1. Pb2TiSnO6 (space group Pmm2): PBE m_e* 0.36 m_0
2. marcasite-type OsAs2: r²SCAN m_e* 0.88 m_0
3. LuTaO4 (space group Pnc2): PBEsol m_e* 1.30 m_0
4. CsP4F13 (space group I-4): PBE+D3(BJ) (remark: doubtful) m_e* 4.41 m_0
5. cubic GeTiO3: WC m_e* 0.28 m_0
6. monoclinic Al8Te2Se3S3 (space group Cm): PBEsol+D3(BJ) m_e* 0.45 m_0
7. rhombohedral SiGe (space group R-3m): PBE m_e* 0.05 m_0
8. monoclinic GeSi3O8 (space group C2), under biaxial strain of +2% in the (001) plane: LAK m_e* 0.54 m_0